## cubic Li6PdBr8 in Fm-3m
r²SCAN+rVV10 results
formation energy per atom: -1.45 eV/atom

## monoclinic Pd3Br2Cl4 in C2/m
r²SCAN+rVV10 results
formation energy per atom: -0.57 eV/atom

## La2PtSi2 in C2/m
r2SCAN results
formation energy per atom: -1.06 eV/atom

## LuMnN2 in I-42d
r2SCAN results
formation energy per atom: -1.05 eV/atom

## tetragonal Ni3Be in P4/mmm
r2SCAN results
formation energy per atom: -0.19 eV/atom

## cubic Mg3CrSe4 in Pm-3m
r2SCAN results
formation energy per atom: -1.26 eV/atom

## orthorhombic Li6Cd3As4 in Pmm2
r2SCAN results
formation energy per atom: -0.64 eV/atom

## monoclinic NaAu2Ga2 in C2/m
r2SCAN results
formation energy per atom: -0.33 eV/atom